Computed values

monoclinic YInSe2S (space group No. 8) | AK13 | electron band mass 0.32 m_e
tetragonal Cu4TiTe4 (space group No. 121) | DFT-PBEsol | electron band mass 0.80 m_e
monoclinic GaS (gallium monosulfide) (space group No. 12), two-dimensional (2D) nanosheet, layer number N = 1 | HSE06+D3(BJ) | electron band mass 0.31 m_e
Ga6PAs5 (space group C2) | DFT (LDA) | electron band mass 0.02 m_e